Computed values

crystal  symmetry  system  method  remark  cell spin magnetic moment [Bohr magnetons]  largest local magnetic moment (spin contribution) [Bohr magnetons]
tetragonal In4P2AsSb  P-4m2  silicon-on-antimony substitution (Si_Sb), 1 in 4  SCAN+rVV10  doubtful  0.332  0.102
monoclinic MgLu2TiO6  P21/c  neutral lithium in an interstitial position (Li_i), 40-atom cell  AM05  -  1  0.438